Task: estimate the PBE result for WSiC2 [P63mc] (+3% biaxial strain in the (0001) plane).
Answer: min. optical phonon freq. at Γ (imag. as negative) 53.80 1/cm

Task: estimate the PET-MAD-S 1.6+D3(BJ) (machine-learned potential) result for Au1 Bi1 Cl4 [C2/m].
Answer: min. optical phonon freq. at Γ (imag. as negative) -139.7 1/cm